Computed values

formula  space group  functional  spin magnetization [T]
FeNiZn  I4mm  r2SCAN with spin–orbit coupling  1.00
Y₅Co₃  I4/mcm  r2SCAN with spin–orbit coupling  0.07